First-principles data

| formula | space group | system | theory | remark | result |
|---|---|---|---|---|---|
| ruthenium monosilicide (RuSi) | Pm-3m, No. 221 | beryllium diffusing interstitially | optB86b-vdW on r2SCAN geometries | not checked against measurements | activation energy for migration in three dimensions 0.94 eV; transition-state solution energy of Be, highest saddle, vs. elemental bulk Be 4.56 eV |
| vacuum-separated Hf0.5Zr0.5O2 (101) slab containing 2 cation planes and constructed from the tetragonal structure (space group P42/nmc) | - | indexed on a 3.6 × 3.6 × 5.2 Å cell, Hf and Zr in alternate planes, with 4 × (O replaced by 2 F) on each face per 45 Å² cell | r2SCAN on r2SCAN+rVV10 geometries | not checked against measurements; the film left that phase as it relaxed, and what it became depends on the search | absolute vacuum-level difference between the two surfaces 0.05 eV |
| α-cristobalite SiO2(101) terminated by 4.9 non-geminal single silanol groups per nm² | - | reaction O-Hf(C5H5)2Me* + H2O → O-Hf(C5H5)2(OH)* + CH4 (co-reactant's ligand exchange; following O-H* + HfCp2Me2 → O-Hf(C5H5)2Me* + CH4; the grafted Hf is bonded to one O of the surface), 1.63 nm² cell | HSE06-D3(BJ)//r2SCAN+rVV10 | not checked against measurements | reactant adsorption energy (negative if bound) -0.67 eV; energy change on going from the separated reactants to the separated products -1.68 eV; E_rxn with the gaseous product still adsorbed, relative to the separated reactants -1.89 eV; ΔE_des of the gaseous product 0.20 eV |
| dissociation of adsorbed SiClCH3 into adsorbed CH3 and SiCl on the Si-terminated Mo5Si3(110) surface | - | - | harmonic transition-state theory on optB88-vdW//rev-vdW-DF2 | the same calculation in rev-vdW-DF2 missed its lab check on barriers | base-10 logarithm of the forward reaction rate constant in s⁻¹ at 200 °C -4.3; base-10 logarithm of the forward reaction rate constant in s⁻¹ at 300 °C -1.3; base-10 logarithm of the forward reaction rate constant in s⁻¹ at 400 °C 0.8; log10 of the reverse rate constant in s⁻¹ at 300 °C, per site at unit coverages 2.3 |